First-principles data

[r²SCAN molecular dynamics] clean Pt(111) surface, one impact of a neutral 4 eV Xe atom, incident at 45° from the normal, on a line that passes 1.61 Å from Pt at the top and 1.20 Å from Pt at the top, slab at 0 K (remark: not checked against measurements; one trajectory, not a mean): kinetic energy of the reflected Xe = 2.54 eV, share of its energy that the reflected Xe keeps = 63.5 %, exit angle of the reflected Xe (from the normal) = 62 degrees, scattering angle of the reflected Xe (from its incident direction) = 73 degrees